Simulation summary

According to r2SCAN+rVV10, NbWS4 [Pm, monoclinic] has a volumetric mass density of 6.00 g/cc, a formation energy with respect to competing phases of 14 meV per atom, an E_coh per atom of 5.64 eV/atom and an electronic density of states at the Fermi level N(EF) of 0.36 per eV per atom.
At the r²SCAN level, MgP4 [P21/c] shows a theoretical band-gap energy of 1.30 eV.
According to r²SCAN, BiB5O9 [P1, triclinic] has a theoretical band-gap energy of 5.23 eV.
At the r²SCAN level, Fe2Al [P-3m1] shows a magnetic moment per atom of 1.60 μB/atom.